Simulation summary

DFT-r2SCAN run on Sr5CaO6 (space group C2/m) finished: density = 4.79 g/cm³, energy above competing phases = 17 meV/atom, cohesive energy = 5.33 eV/atom
r²SCAN+rVV10 run on Sr2PtAs2 (space group Cmc21) finished: density = 6.82 g/cm³, energy above competing phases = 31 meV/atom, cohesive energy = 4.40 eV/atom
DFT-r2SCAN run on Sr2VMoO6 (space group P4/mmm) finished: density = 5.77 g/cm³, energy above competing phases = 30 meV/atom, cohesive energy = 5.93 eV/atom, states at Fermi level = 0.27 per eV per atom
r²SCAN+rVV10 run on LiGaGe2Si5As2 (space group P21/m) finished: density = 3.74 g/cm³, energy above competing phases = 36 meV/atom, cohesive energy = 4.07 eV/atom
r²SCAN+rVV10 run on BaAg (space group P63/mmc) finished: density = 4.98 g/cm³, cohesive energy = 2.90 eV/atom; vs observed: BaAg (FeB type, Pnma): density 5.68 g/cm³ (X-ray diffraction)
r²SCAN+rVV10 run on CuHgCdAlTe4 (space group I-4) finished: density = 6.20 g/cm³, energy above competing phases = 11 meV/atom, cohesive energy = 2.85 eV/atom
r²SCAN+rVV10 run on SnTe (space group R3m) finished: density = 6.40 g/cm³, energy above competing phases = -40 meV/atom, cohesive energy = 3.27 eV/atom; vs observed: SnTe (Fm-3m): density 6.45 g/cm³ (298 K), cohesive energy 568 kJ/mol (heats of formation)
DFT-r2SCAN run on Ti2InN (space group P63/mmc) finished: density = 6.52 g/cm³, energy above competing phases = -52 meV/atom, cohesive energy = 5.35 eV/atom, states at Fermi level = 0.54 per eV per atom; vs observed: density 6.54 g/cm³ (hexagonal, X-ray density)
r²SCAN+rVV10 run on chalcopyrite TlAgTe2 finished: density = 6.82 g/cm³, energy above competing phases = 70 meV/atom, cohesive energy = 2.75 eV/atom, states at Fermi level = 0.005 per eV per atom
DFT-PBEsol run on DyCu2Al2 (space group I4/mmm) finished: density = 6.83 g/cm³, states at Fermi level = 0.49 per eV per atom
DFT-r2SCAN run on Ti4Rh3 (space group R-3) finished: density = 8.01 g/cm³, energy above competing phases = 37 meV/atom, cohesive energy = 5.72 eV/atom, states at Fermi level = 0.90 per eV per atom
DFT-r2SCAN run on Cs2Hg3Sb (space group Fmmm) finished: density = 6.72 g/cm³, energy above competing phases = 32 meV/atom, cohesive energy = 1.25 eV/atom, states at Fermi level = 0.217 per eV per atom
DFT-r2SCAN run on NaCuAl2Te4 (space group C2/m) finished: density = 4.38 g/cm³, energy above competing phases = 60 meV/atom, cohesive energy = 3.23 eV/atom
DFT-r2SCAN run on Ruddlesden–Popper Sr3Ru2O7 (space group Ccce) finished: density = 6.09 g/cm³, energy above competing phases = -1 meV/atom, cohesive energy = 5.39 eV/atom, states at Fermi level = 0.24 per eV per atom
DFT-r2SCAN run on MAX-phase Ti2GaC finished: density = 5.41 g/cm³, energy above competing phases = -18 meV/atom, cohesive energy = 5.81 eV/atom, states at Fermi level = 0.31 per eV per atom
DFT-r2SCAN run on TiCr2SiB4 (space group Pmmm) finished: density = 5.26 g/cm³, energy above competing phases = 67 meV/atom, cohesive energy = 5.69 eV/atom, states at Fermi level = 0.20 per eV per atom
r²SCAN+rVV10 run on AcTe3 (space group Cmcm) finished: density = 7.38 g/cm³, energy above competing phases = 11 meV/atom, cohesive energy = 4.09 eV/atom, states at Fermi level = 0.20 per eV per atom
r²SCAN+rVV10 run on RbPrSe4 (space group C2) finished: density = 4.86 g/cm³, energy above competing phases = 43 meV/atom
DFT-r2SCAN run on La2Ni2In (space group P4/mbm) finished: density = 7.52 g/cm³, energy above competing phases = 16 meV/atom, cohesive energy = 4.35 eV/atom, states at Fermi level = 0.68 per eV per atom
DFT-PBEsol run on PdAu3Be3 (space group R3c) finished: density = 13.00 g/cm³, energy above competing phases = 123 meV/atom, states at Fermi level = 0.28 per eV per atom
DFT-r2SCAN run on Li2CuIn2AlTe6 (space group I-42d) finished: density = 4.90 g/cm³, energy above competing phases = 13 meV/atom, cohesive energy = 3.08 eV/atom
DFT-r2SCAN run on KGe2AsTe (space group P42) finished: density = 4.38 g/cm³, energy above competing phases = 120 meV/atom, cohesive energy = 3.11 eV/atom
r²SCAN+D4 run on Zr2CI2 (space group P3m1) finished: density = 6.42 g/cm³, energy above competing phases = 26 meV/atom, states at Fermi level = 0.07 per eV per atom
DFT-PBEsol run on SrTaN2 (space group R-3m) finished: density = 9.54 g/cm³, energy above competing phases = 68 meV/atom, states at Fermi level = 0.33 per eV per atom